Calculated properties

[r2SCAN+rVV10] TcCl2F5 in P-1, no. 2: electron effective mass mn* (density of states) = 9.4 mₑ, effective density of states for electrons at T = 300 K = 7.2e+20 cm⁻³, energy difference from the first conduction band to the next with the same spin = 0.95 eV, effective hole mass = 6.2 mₑ, mdh* = 6.6 mₑ, 300 K effective density of valence-band states NV = 4.3e+20 cm⁻³
[r2SCAN] BaCuMgF7 in P2_1/c, no. 14: electron effective mass mn* (density of states) = 25 mₑ, effective density of states for electrons at T = 300 K = 3.1e+21 cm⁻³, energy difference from the first conduction band to the next with the same spin = 0.00 eV, effective hole mass = 11 mₑ, mdh* = 14 mₑ, 300 K effective density of valence-band states NV = 1.3e+21 cm⁻³
[r2SCAN] Rb2Mg(SeO3)2 in R-3m, no. 166: electron effective mass mn* (density of states) = 8.5 mₑ, effective density of states for electrons at T = 300 K = 6.3e+20 cm⁻³, gap to the next-higher conduction band = 0.26 eV, effective hole mass = 5.8 mₑ, mdh* = 15 mₑ, 300 K effective density of valence-band states NV = 1.4e+21 cm⁻³
[r2SCAN] Cs2LiRhH6 in P-3m1, no. 164: electron effective mass mn* (density of states) = 1.7 mₑ, effective density of states for electrons at T = 300 K = 5.5e+19 cm⁻³, gap to the next-higher conduction band = 1.04 eV, effective hole mass = 31 mₑ, mdh* = 32 mₑ, 300 K effective density of valence-band states NV = 4.5e+21 cm⁻³
[r2SCAN+U] La2CoGaO6 in R-3, no. 148: electron effective mass mn* (density of states) = 2.2 mₑ, effective density of states for electrons at T = 300 K = 8.1e+19 cm⁻³, gap to the next-higher conduction band = 1.15 eV, effective hole mass = 4.0 mₑ, mdh* = 9.7 mₑ, 300 K effective density of valence-band states NV = 7.6e+20 cm⁻³
[r2SCAN+U] Na3In2CrO6 in C2/m, no. 12: electron effective mass mn* (density of states) = 0.38 mₑ, effective density of states for electrons at T = 300 K = 5.9e+18 cm⁻³, energy difference from the first conduction band to the next with the same spin = 1.07 eV, effective hole mass = 6.1 mₑ, mdh* = 9.6 mₑ, 300 K effective density of valence-band states NV = 7.5e+20 cm⁻³
[r2SCAN] Ho2OSeF2 in P6_3/m, no. 176: electron effective mass mn* (density of states) = 5.0 mₑ, effective density of states for electrons at T = 300 K = 2.8e+20 cm⁻³, gap to the next-higher conduction band = 0.00 eV, effective hole mass = 1.1 mₑ, mdh* = 4.9 mₑ, 300 K effective density of valence-band states NV = 2.8e+20 cm⁻³
[r2SCAN+U] ZnMnF4 in Cc, no. 9: electron effective mass mn* (density of states) = 0.48 mₑ, effective density of states for electrons at T = 300 K = 8.4e+18 cm⁻³, energy difference from the first conduction band to the next with the same spin = 2.29 eV, effective hole mass = 6.0 mₑ, mdh* = 15 mₑ, 300 K effective density of valence-band states NV = 1.4e+21 cm⁻³
[r2SCAN+U] Bi2ZnMnO6 in P4mm, no. 99: electron effective mass mn* (density of states) = 1.6 mₑ, effective density of states for electrons at T = 300 K = 5.3e+19 cm⁻³, energy difference from the first conduction band to the next with the same spin = 1.30 eV, effective hole mass = 1.1 mₑ, mdh* = 3.9 mₑ, 300 K effective density of valence-band states NV = 1.9e+20 cm⁻³
[r2SCAN+U] Sr2VF6 in P2_1/c, no. 14: electron effective mass mn* (density of states) = 0.34 mₑ, effective density of states for electrons at T = 300 K = 4.9e+18 cm⁻³, energy difference from the first conduction band to the next with the same spin = 1.10 eV, absolute energy difference between the majority- and minority-spin conduction band edges = 0.20 eV, mdh* = 30 mₑ, 300 K effective density of valence-band states NV = 4.1e+21 cm⁻³
[r2SCAN+rVV10] SrTeSe3 in Pnma, no. 62: electron effective mass mn* (density of states) = 0.80 mₑ, effective density of states for electrons at T = 300 K = 1.8e+19 cm⁻³, gap to the next-higher conduction band = 0.00 eV, effective hole mass = 0.41 mₑ, mdh* = 0.77 mₑ, 300 K effective density of valence-band states NV = 1.7e+19 cm⁻³
[r2SCAN+rVV10] Rb2ThCl4F2 in C2/m, no. 12: electron effective mass mn* (density of states) = 9.5 mₑ, effective density of states for electrons at T = 300 K = 7.4e+20 cm⁻³, gap to the next-higher conduction band = 0.01 eV, effective hole mass = 2.5 mₑ, mdh* = 3.6 mₑ, 300 K effective density of valence-band states NV = 1.7e+20 cm⁻³
[r2SCAN+rVV10] HfP2S6 in R3, no. 146: electron effective mass mn* (density of states) = 5.1 mₑ, effective density of states for electrons at T = 300 K = 2.9e+20 cm⁻³, gap to the next-higher conduction band = 0.37 eV, effective hole mass = 1.7 mₑ, mdh* = 5.8 mₑ, 300 K effective density of valence-band states NV = 3.5e+20 cm⁻³
[r2SCAN] PbAuAsO4 in P2/c, no. 13: electron effective mass mn* (density of states) = 0.79 mₑ, effective density of states for electrons at T = 300 K = 1.8e+19 cm⁻³, gap to the next-higher conduction band = 0.53 eV, effective hole mass = 0.56 mₑ, mdh* = 1.4 mₑ, 300 K effective density of valence-band states NV = 4.1e+19 cm⁻³
[r2SCAN+rVV10] Tl3YPu2S6 in C2/m, no. 12: electron effective mass mn* (density of states) = 17 mₑ, effective density of states for electrons at T = 300 K = 1.7e+21 cm⁻³, energy difference from the first conduction band to the next with the same spin = 0.00 eV, mdh* = 21 mₑ, 300 K effective density of valence-band states NV = 2.4e+21 cm⁻³, splitting between the top valence band and the next same-spin band = 0.00 eV
[r2SCAN] Au4SiP8 in I41/a: electron effective mass mn* (density of states) = 0.52 mₑ, effective density of states for electrons at T = 300 K = 9.5e+18 cm⁻³, gap to the next-higher conduction band = 0.33 eV, effective hole mass = 0.81 mₑ, mdh* = 3.3 mₑ, 300 K effective density of valence-band states NV = 1.5e+20 cm⁻³
[r2SCAN+rVV10] CsCuICl6 in P1, no. 1: electron effective mass mn* (density of states) = 9.3 mₑ, effective density of states for electrons at T = 300 K = 7.1e+20 cm⁻³, energy difference from the first conduction band to the next with the same spin = 1.05 eV, absolute energy difference between the majority- and minority-spin conduction band edges = 1.08 eV, effective hole mass = 5.2 mₑ, mdh* = 4.1 mₑ
[r2SCAN] Eu2W3O12 (europium(III) tungstate) in C2/c, no. 15: electron effective mass mn* (density of states) = 18 mₑ, effective density of states for electrons at T = 300 K = 1.9e+21 cm⁻³, energy difference from the first conduction band to the next with the same spin = 0.00 eV, absolute energy difference between the majority- and minority-spin conduction band edges = 3.56 eV, effective hole mass = 13 mₑ, mdh* = 8.7 mₑ
[r2SCAN] Zr2FePtBi2 in I-42d, no. 122: electron effective mass mn* (density of states) = 0.36 mₑ, effective density of states for electrons at T = 300 K = 5.4e+18 cm⁻³, gap to the next-higher conduction band = 0.09 eV, effective hole mass = 1.7 mₑ, mdh* = 4.8 mₑ, 300 K effective density of valence-band states NV = 2.7e+20 cm⁻³
[r2SCAN+rVV10] Na3PuI6 in C2, no. 5: electron effective mass mn* (density of states) = 23 mₑ, effective density of states for electrons at T = 300 K = 2.8e+21 cm⁻³, energy difference from the first conduction band to the next with the same spin = 0.01 eV, mdh* = 21 mₑ, 300 K effective density of valence-band states NV = 2.5e+21 cm⁻³, splitting between the top valence band and the next same-spin band = 0.21 eV
[r2SCAN+U] Ba5V5O14 in C2/m, no. 12: electron effective mass mn* (density of states) = 8.3 mₑ, effective density of states for electrons at T = 300 K = 6e+20 cm⁻³, energy difference from the first conduction band to the next with the same spin = 0.00 eV, absolute energy difference between the majority- and minority-spin conduction band edges = 0.47 eV, effective hole mass = 2.6 mₑ, mdh* = 1.8 mₑ
[r2SCAN+rVV10] InNb4Te8 in Imm2, no. 44: electron effective mass mn* (density of states) = 0.80 mₑ, effective density of states for electrons at T = 300 K = 1.8e+19 cm⁻³, energy difference from the first conduction band to the next with the same spin = 0.35 eV, absolute energy difference between the majority- and minority-spin conduction band edges = 0.12 eV, effective hole mass = 2.6 mₑ, mdh* = 2.7 mₑ
[r2SCAN+rVV10] Rb2CaCdAs2 in P-4m2, no. 115: electron effective mass mn* (density of states) = 0.15 mₑ, effective density of states for electrons at T = 300 K = 1.4e+18 cm⁻³, gap to the next-higher conduction band = 1.33 eV, effective hole mass = 1.1 mₑ, mdh* = 2.7 mₑ, 300 K effective density of valence-band states NV = 1.1e+20 cm⁻³
[r2SCAN+rVV10] C24H16Br4Cu2FeN8 in P-1, no. 2: electron effective mass mn* (density of states) = 6.1 mₑ, effective density of states for electrons at T = 300 K = 3.7e+20 cm⁻³, gap to the next-higher conduction band = 0.00 eV, mdh* = 19 mₑ, 300 K effective density of valence-band states NV = 2.2e+21 cm⁻³, energy separation between the two highest valence bands = 0.23 eV
[r2SCAN+rVV10] C8H10O8P2U in P21/c: electron effective mass mn* (density of states) = 28 mₑ, effective density of states for electrons at T = 300 K = 3.7e+21 cm⁻³, gap to the next-higher conduction band = 0.00 eV, effective hole mass = 4.8 mₑ, mdh* = 4.2 mₑ, 300 K effective density of valence-band states NV = 2.1e+20 cm⁻³
[r2SCAN] Tl3Mg2SbS6 in C2/m: electron effective mass mn* (density of states) = 0.77 mₑ, effective density of states for electrons at T = 300 K = 1.7e+19 cm⁻³, gap to the next-higher conduction band = 1.54 eV, effective hole mass = 0.27 mₑ, mdh* = 0.58 mₑ, 300 K effective density of valence-band states NV = 1.1e+19 cm⁻³
[r2SCAN] LaVO2(IO3)4·H2O in P2_1, no. 4: electron effective mass mn* (density of states) = 13 mₑ, effective density of states for electrons at T = 300 K = 1.1e+21 cm⁻³, gap to the next-higher conduction band = 0.00 eV, effective hole mass = 15 mₑ, mdh* = 9.1 mₑ, 300 K effective density of valence-band states NV = 6.9e+20 cm⁻³
[r2SCAN+rVV10] C10H12N4O4 in P2_1, no. 4: electron effective mass mn* (density of states) = 10 mₑ, effective density of states for electrons at T = 300 K = 8.3e+20 cm⁻³, gap to the next-higher conduction band = 0.00 eV, effective hole mass = 9.2 mₑ, mdh* = 7.4 mₑ, 300 K effective density of valence-band states NV = 5e+20 cm⁻³
[r2SCAN+U] LaTi11O20 in P-1, no. 2: electron effective mass mn* (density of states) = 11 mₑ, effective density of states for electrons at T = 300 K = 8.7e+20 cm⁻³, energy difference from the first conduction band to the next with the same spin = 0.05 eV, effective hole mass = 23 mₑ, mdh* = 9.5 mₑ, 300 K effective density of valence-band states NV = 7.3e+20 cm⁻³
[r2SCAN] IrSbAs in P2_1/c, no. 14: electron effective mass mn* (density of states) = 1.2 mₑ, effective density of states for electrons at T = 300 K = 3.1e+19 cm⁻³, gap to the next-higher conduction band = 0.00 eV, effective hole mass = 0.39 mₑ, mdh* = 1.3 mₑ, 300 K effective density of valence-band states NV = 3.7e+19 cm⁻³
[r2SCAN+U+rVV10] TiBr2 (titanium dibromide) in P-3m1, no. 164: electron effective mass mn* (density of states) = 5.3 mₑ, effective density of states for electrons at T = 300 K = 3.1e+20 cm⁻³, energy difference from the first conduction band to the next with the same spin = 0.66 eV, effective hole mass = 6.6 mₑ, mdh* = 17 mₑ, 300 K effective density of valence-band states NV = 1.7e+21 cm⁻³
[r2SCAN+rVV10] C19H16O2 in P-1, no. 2: electron effective mass mn* (density of states) = 7.0 mₑ, effective density of states for electrons at T = 300 K = 4.6e+20 cm⁻³, gap to the next-higher conduction band = 0.04 eV, effective hole mass = 7.6 mₑ, mdh* = 6.9 mₑ, 300 K effective density of valence-band states NV = 4.5e+20 cm⁻³